DFT results

When monoclinic VMoNbS6 (space group Cm, no. 8) is calculated with r²SCAN+D3(BJ), the shortest center-to-vertex distance in the Nb coordination polyhedron is 2.435 Å and the largest Nb–ligand distance in the first coordination shell is 2.456 Å.
When R-Nb2O5 is calculated with r2SCAN meta-GGA, the shortest center-to-vertex distance in the Nb coordination polyhedron is 1.774 Å and the largest Nb–ligand distance in the first coordination shell is 2.208 Å.
When monoclinic ScNbO4 (space group C2/m, no. 12) is calculated with HSE06 hybrid DFT, the shortest center-to-vertex distance in the Nb coordination polyhedron is 1.791 Å and the largest Nb–ligand distance in the first coordination shell is 2.310 Å.